DFT-r2SCAN gives a (101)-oriented surface of tetragonal Ba3Mg2 (P4/mmm) (16.8 Å film) a work function of 2.7 eV. DFT-HSE06 predicts that the (10-11) surface of LaYO3 (P6/mmm) (16.2 Å film) has an electron affinity of 1.3 eV.